Simulation summary

With r2SCAN, we obtain for La2Al4O9 in Pbam a K0 of 136 GPa.
Measurements on CrVO4 (CrVO4-type, Cmcm) find a bulk modulus of 63 GPa. With r²SCAN+U, we obtain for α-MnMoO4-type CrVO4 in C2/m, #12 a K0 of 163 GPa.